Computed values

Formula  System  Theory  Remark  Result
CHCCHCO* → CHCCH* + CO* on Rh(100)  -  rev-vdW-DF2  not checked against measurements  energy of reaction with all species adsorbed separately -0.61 eV
the reaction NiCl2* → NiCl* + Cl* on Al/Ni-terminated NiAl(110) precovered with 12.8 H per nm²  0.94 nm² cell  rev-vdW-DF2  this method puts whole depositions too far uphill; the layer rearranges into a higher form than its reference, and a lower one may exist  energy of reaction with all species adsorbed separately -0.16 eV
a-TiSi₂O₆  reaction Si-O + NH3 → Si-NH2 + H-O of one molecule with one Si-O bond, on average for 3 bonds taken as representative  rev-vdW-DF2 on r2SCAN+rVV10 geometries  the same calculation in r2SCAN+rVV10 missed its lab check on reaction energies; a learned potential made the glass; the search is unsure in glasses with a metal; at some sites the attacked bond doesn't fully break; at some sites it includes a lasting rearrangement of the glass  energy of reaction from the separated gas molecule and glass, negative when energetically favored 0.70 eV
reaction CHNH* → CH* + NH* on Al/Cu-terminated θ-CuAl₂(101)  -  RPBE//rev-vdW-DF2  not checked against measurements  energy of reaction with all species adsorbed separately -0.30 eV
surface reaction Al(C₂H₅)₃I* → Al(C₂H₅)₃* + I* on aluminum-terminated D023-ZrAl₃(110)  -  rev-vdW-DF2  this method puts whole depositions too far uphill  energy of reaction with all species adsorbed separately -0.55 eV
(101) surface of α-cristobalite SiO₂ with 4.9 Q³ silanols per nm²  reaction O-SiH2I* + O → O-SiHI* + OH (hydrogen abstraction by a radical; following O-H* + SiH2I2 → O-SiH2I* + HI; the grafted Si is bonded to one O of the surface), computational cell spanning 1.63 nm^2  RPBE//r2SCAN+rVV10  not checked against measurements; a structure isn't fully relaxed  reaction energy ΔE_r before product desorption, referenced to the separated reactants -1.16 eV; energy required to desorb the gaseous product 0.28 eV
a-In₂O₃  reaction In-O + H2S → In-SH + H-O of one molecule with one In-O bond, single reaction site picked for a low TS: breaking bond 2.12 Å, first shell of attacked In 6 O, first shell of leaving O 3 In, angles to the bond at leaving atom 93° and 102°  rev-vdW-DF2 on r2SCAN+rVV10 geometries  the same calculation in r2SCAN+rVV10 missed its lab check on reaction energies; a learned potential made the glass; other bonds change too; the search is unsure in glasses with a metal; the molecule falls apart with no barrier  energy of reaction from the separated gas molecule and glass, negative when energetically favored 1.23 eV
CHC(C)CH(O)CC* → CHC(C)CHO* + C2* on Ir(100)  -  rev-vdW-DF2  not checked against measurements  energy of reaction with all species adsorbed separately -0.23 eV
the reaction AlH(N(CH3)3)* → AlH* + N(CH3)3* on Al-terminated Ni2Al3(10-11)  -  RPBE//rev-vdW-DF2  this method puts whole depositions too far uphill  energy of reaction with all species adsorbed separately 0.04 eV
β-Si3N4(0001) with 6.0 OH and 6.0 NH per nm²  etch step (*N)2(*NH)Si(OH) + HF(g) + NH3(g) → (*N)2(*NH)SiF + H2O(g) + NH3(g) (HF replacing OH, with NH3 as the proton's relay), 1.50 nm² cell  HSE06-D3(BJ)//r2SCAN+rVV10  not checked against measurements; the surface is metastable, as it has a lower form  relative energy of the separated products (separated reactants = 0) -0.26 eV; reaction energy before product desorption (relative to isolated reactants) -1.33 eV; desorption energy E_des of both gas-phase products 1.06 eV
C₂H₅(ads) → C₂H₄(ads) + H(ads) on HfSi(210) (Si termination, b < c < a setting)  -  rev-vdW-DF2  not checked against measurements  energy of reaction with all species adsorbed separately 0.16 eV
fluorinated Y₂O₃(111) surface of the bixbyite phase at a F coverage of 9.3 nm⁻²  etch step HCl(g) → Cl (on 1 Y) + H (on 1 O) (HCl splitting its H-Cl bond, starting over Y and O), in-plane supercell area: 1.94 nm2  HSE06-D3(BJ)//r2SCAN+rVV10  not checked against measurements; the surface has many forms, and lower ones may exist  energy of reaction, separated reactants to product -1.72 eV
clean (110) surface of InP  etch step *InCl + HCl(g) → *InCl-Cl + H (on 1 P), where Cl is shared with In (HCl splitting its H-Cl bond; once the site has reacted with 1 HCl), in-plane supercell area: 1.47 nm2  HSE06-D3(BJ)//r2SCAN+rVV10  not checked against measurements; the product is barely a minimum  energy of reaction, separated reactants to product -0.63 eV
conversion of adsorbed MoO₂Br₂ and adsorbed SiH₃ into adsorbed MoO₂Br and adsorbed SiH₃Br on Si-terminated Mo₅Si₃(110)  -  r2SCAN+rVV10//rev-vdW-DF2  this method puts whole depositions too far uphill  energy of reaction with all species adsorbed separately 0.26 eV
SiIOCH(CH₃)₂* → CH₃CH(CH₃)O* + SiI* on the Si-terminated C49-TiSi₂(021) surface (a < c < b)  -  RPBE//rev-vdW-DF2  not checked against measurements  energy of reaction with all species adsorbed separately -0.49 eV
H-covered Si(111) surface, apart from the reacting sites  reaction F* + H* → HF(g) (recombinative desorption) at two neighbouring top atoms (Ge-F and Ge-H), 1.15 nm² simulation cell  rev-vdW-DF2//r2SCAN+rVV10  not checked against measurements; a state with two lone dangling bonds may have a lower, spin-polarized form  reaction energy including product desorption 2.02 eV; energy of reaction to the adsorbed products (desorption not included) 1.46 eV; ΔE_des of the gaseous product 0.56 eV
LaF₃(0001) facet  ligand transfer F* + AlCl2(CH3) → Cl* + AlFCl(CH3), which hands Cl to a top La atom (originally bonded to 9 F), in-plane supercell area: 1.33 nm2  ωB97M-V//r2SCAN+rVV10  not checked against measurements; other bonds change too  ΔE_r from isolated reactants to desorbed products -0.40 eV; ΔE from separated reactants to adsorbed products, prior to desorption -2.77 eV; energy change on desorption of the gaseous product 2.37 eV
Co(TMEDA)Cl₂* + Si* → Co(TMEDA)Cl* + SiCl* on Co(0001)  tmeda: tetramethylethylenediamine  r2SCAN+rVV10//rev-vdW-DF2  this method puts whole depositions too far uphill; a bond is so stretched that an adsorbate may be little more than its pieces; a pose with a barely broken bond is lower  energy of reaction with all species adsorbed separately 0.33 eV
reaction N2* → 2 N* on Si-terminated NbSi2(10-12) precovered with 5.9 N per nm²  periodic surface cell of 1.53 square nanometres  RPBE//rev-vdW-DF2  not checked against measurements; the surface itself rearranges; the layer rearranges into a lower form than its reference  energy of reaction with all species adsorbed separately -0.96 eV
the reaction SiI2N(CH3)2* → SiIN(CH3)2* + I* on Si-terminated ZrSi2(021) (axes c < a < b)  -  RPBE//rev-vdW-DF2  not checked against measurements  energy of reaction with all species adsorbed separately -1.20 eV
reaction Ru(dmbd)(CO)3* → Ru(CO)3* + dmbd* on Al/Ru-terminated RuAl(110)  dmbd: 2,3-dimethylbutadiene  r2SCAN+rVV10//rev-vdW-DF2  this method puts whole depositions too far uphill; the slab's lower magnetic state isn't used  energy of reaction with all species adsorbed separately -1.36 eV
reaction SiClN(C(CH₃)(NCH₃))(CH₃)* → SiN(C(CH₃)(NCH₃))(CH₃)* + Cl* on Ni/Si-terminated NiSi(010) (axes b < a < c)  -  rev-vdW-DF2  not checked against measurements  energy of reaction with all species adsorbed separately -0.12 eV
borophosphosilicate glass with a 3:2:14 molar ratio of boron to phosphorus to silicon (model composition Si₂₈B₆P₄O₇₅)  reaction B-O + CH3OH → B-OCH3 + H-O of one molecule with one B-O bond, one reaction site chosen for a low transition state: 1.37 Å bond, attacked B 3-fold coordinated by O, leaving O linked to 1 B and 1 Si at 125° from the bond  PBE0-D3(BJ) on r2SCAN+rVV10 geometries  the same calculation in r2SCAN+rVV10 missed its lab check on reaction energies; the glass is a bond-switching model  energy of reaction from the separated gas molecule and glass, negative when energetically favored -0.17 eV
m-HfO₂(-111) fluorinated to 18.3 F per nm²  etch step *HfF4 + *O + HF(g) + HF(g) → *HfF4-F + *O-H + HF(g) (HF splitting its H-F bond over HfF4 and O, with a second HF as the proton's relay), initial bond lengths at one Hf site: Hf–O 1.96, 1.98, 2.22 Å, Hf–F 2.01, 2.05, 2.14, 2.34 Å, cell area 1.31 nm²  r2SCAN+rVV10  not checked against measurements; an adsorbed atom ends beneath the surface; other bonds change too; the surface is metastable, as it has a lower form  reaction energy from the separated reactants to the separated products, at the best site found -0.16 eV
conversion of adsorbed Al(C₂H₅)₂ and adsorbed Ti(CH₃)Cl₃ into adsorbed Al(C₂H₅)₂Cl and adsorbed Ti(CH₃)Cl₂ on Al-terminated Al₃Ti(110)  -  rev-vdW-DF2  this method puts whole depositions too far uphill  energy of reaction with all species adsorbed separately 0.38 eV
dissociation of adsorbed Si₃H₈ into adsorbed SiH₃SiH₂ and SiH₃ on Si-terminated NiSi₂(111) with 8.7 preadsorbed Cl atoms per nm²  periodic surface cell of 1.15 square nanometres  optB88-vdW//rev-vdW-DF2  not checked against measurements; the surface itself rearranges; the layer rearranges into a higher form than its reference, and a lower one may exist; an adsorbed state may be short-lived  energy of reaction with all species adsorbed separately 1.43 eV
HfF₄(100) facet  ligand transfer F* + SiCl4 → Cl* + SiFCl3, which hands Cl to a top Hf atom (originally bonded to 6 F; already with 2 Cl in place of as many F), in-plane supercell area: 1.52 nm2  ωB97M-V//r2SCAN+rVV10  not checked against measurements; other bonds change too  ΔE_r from isolated reactants to desorbed products 0.19 eV; ΔE from separated reactants to adsorbed products, prior to desorption -0.67 eV; energy change on desorption of the gaseous product 0.86 eV
chlorine transfer from SiCl₂I* to the Sc/Si-terminated ScSi(010) surface (c < a < b axis convention) to give SiClI* and Cl*  -  optB88-vdW//rev-vdW-DF2  not checked against measurements  energy of reaction with all species adsorbed separately -0.89 eV
bare GaP(110) surface  reaction As (adatom) + P (top layer) → As (top layer) + P (adatom) (an adatom's exchange into the top layer), 1.25 nm² simulation cell  r2SCAN+rVV10  not checked against measurements  reaction energy (negative = exothermic) 0.32 eV
adsorbed HCHO → adsorbed HCO + adsorbed H on Ru(0001) bearing 3.1 Me-amd ligands per nm²  1.59 nm² cell, Me-amd: N,N'-dimethylacetamidinate  optB88-vdW//rev-vdW-DF2  not checked against measurements; an adsorbed state may be short-lived  energy of reaction with all species adsorbed separately -0.32 eV
*CH₃C(C)NH₂ → *CH₂C(C)NH₂ + *H on the Co/Si-terminated CoSi₂(110) facet  -  optB88-vdW//rev-vdW-DF2  not checked against measurements  energy of reaction with all species adsorbed separately 0.49 eV
Ge(100)-(2×1) with H-Ge-Ge-H surface dimers  reaction Ge-H* + AlCl3 → Ge-AlCl2* + HCl (ligand exchange on a hydrogen-ended surface), 1.28 nm² simulation cell  r2SCAN+rVV10  not checked against measurements; other bonds change too  reaction energy after desorption of the gaseous product, relative to the separated reactants 0.77 eV; energy of the adsorbed products relative to the separated reactants, before desorption 0.14 eV; ΔE_des of the gaseous product 0.63 eV